When Mg4HgO5 (space group C2/m) is calculated with r2SCAN, the shear modulus of elasticity is 74 GPa and the modulus of elasticity in tension is 191 GPa.
We ran r2SCAN on Sr₆YAl(BO₃)₆ (space group R3̄) and found that its shear modulus of elasticity is 50 GPa and its modulus of elasticity in tension is 128 GPa.
When SrRhCd (space group P21/c) is calculated with r2SCAN, the shear modulus of elasticity is 23.2 GPa and the modulus of elasticity in tension is 62 GPa.
We ran r2SCAN on Mn₃As₂ (space group C2/m) and found that its shear modulus of elasticity is 37 GPa and its modulus of elasticity in tension is 94 GPa.